DFT results

Formula	Symmetry	System	Method	Remark	Result
chalcopyrite zinc silicon diarsenide	-	carriers: holes	HSE06 with spin-orbit coupling where it matters, at 300 K	-	HSE06 density-of-states hole mass m_dh 0.34 mₑ
Li4SiB2	P-6m2	-	DFT-r2SCAN	-	V/N 13.9 Å^3/atom
CdBi2	Pnnm	-	r2SCAN+rVV10	-	D_calc 9.63 g/cm3; energy above the lowest-energy combination of other phases 77 meV atom⁻¹; cohesive energy 2.06 eV/atom; DOS(E_F) 0.47 per eV per atom
Mg11NiO12	P4/mmm, tetragonal	temperature: 300, grain: 20, mass of: Ni, mass: 24.3	Boltzmann equation in r2SCAN+U, with Ni's mass set to 24.3	-	average frequency-normalised phonon broadening at 300 K from Boltzmann transport in r2SCAN+U with a modified mass for one element 0.69 %; proportion of heat-carrying phonon scattering caused by 4-phonon interactions at 300 K (Peierls-Boltzmann equation, r2SCAN with a Hubbard U correction, one element assigned a different mass) 8.8 %; phonon MFP at 50% κ_L accumulation at 300 K from the r2SCAN+U BTE with the atomic mass of one element modified 42.7 nm
AlNiSi(100)	P4/nmm, tetragonal	spin-restricted	DFT-r2SCAN	-	workfunction 4.73 eV
GaInSe3	Cc, monoclinic	bands: hse06, direction: fastest, kelvin: 300, field: 100, length: 50	ensemble Monte Carlo (on r2SCAN's valleys corrected by HSE06)	-	maximum electron drift velocity 1.28 10⁷ cm/s; electron velocity roll-off from the peak field E_p to 2E_p 28 %; electron drift velocity v_d at E = 100 kV/cm 0.75 10⁷ cm/s; mean electron velocity over the first 50 nm of travel (E = 100 kV/cm) 2.50 10⁷ cm/s
LiO2Ta	R-3m, rhombohedral	-	r2SCAN+rVV10, for the best-conducting or the mean polarisation	-	lowest plasmon resonance energy (max-conductivity or avg. polarization) 3.73 eV
ErOI	P4/nmm	-	r2SCAN+rVV10	-	V/N 22.9 Å^3/atom
Hf2KN4Y	R-3m, rhombohedral	temperature: 300	Boltzmann equation in PET-MAD, on a structure that the potential relaxed and DFT didn't	-	proportion of lattice thermal conductivity due to interband phonon tunnelling at 300 K (Boltzmann transport, machine-learned interatomic potential) 2.32 %; fractional four-phonon scattering rate Γ_4/Γ_tot of heat-carrying phonons at 300 K from the Boltzmann transport equation (BTE) using an ML interatomic potential 10.1 %; Λ at κ_cum/κ_L = 0.5 (MLP-based phonon BTE, 300 K) 20.7 nm; κ_L along a at 300 K (MLIP, BTE) 13.74 W m⁻¹ K⁻¹; MLIP-BTE κ_l ∥ b at 300 K 13.74 W m⁻¹ K⁻¹; c-axis phonon thermal conductivity κ_ph at T = 300 K (Boltzmann transport equation, MLFF) 3.15 W m⁻¹ K⁻¹
SrCdSn2O6	P-1	-	DFT-HSE06	-	V/N 13.8 Å^3/atom
Al3NbO6	P63/mmc, hexagonal	-	r2SCAN+rVV10	-	D_calc 4.69 g/cm3; energy above the lowest-energy combination of other phases 58 meV atom⁻¹; cohesive energy 6.63 eV/atom
Ga4BiSb3	P-43m	(110) surface	DFT-r2SCAN	-	surface energy γ 0.52 J/m²
Cs2GaLuO4(10-1)	P1, triclinic	-	DFT-r2SCAN	perhaps lowered by a distortion	surface energy γ 0.74 J/m²
MoO6Sr2V	P4/mmm, tetragonal	-	DFT-r2SCAN	-	V/N 12.0 Å^3/atom
NiO3Pt	R3c, rhombohedral	temperature: 300	Boltzmann equation in the hybrid HSE06	-	avg. phonon linewidth/frequency (300 K, BTE, HSE06) 0.73 %; proportion of lattice thermal conductivity due to interband phonon tunnelling at 300 K (Boltzmann transport, HSE06) 0.49 %
B2BeTa2(210)	P4/mbm, tetragonal	-	DFT-r2SCAN	-	workfunction 4.81 eV